First-principles data

PBEsol+D3(BJ) run on Cu2AuAgLa4Se8 (space group P2, monoclinic) (remark: doubtful: it includes the strain energy of another functional's geometry) finished: mixing energy relative to La2AuCuSe4 and La2AgCuSe4 in the Pma2 structure = 0.382 meV/atom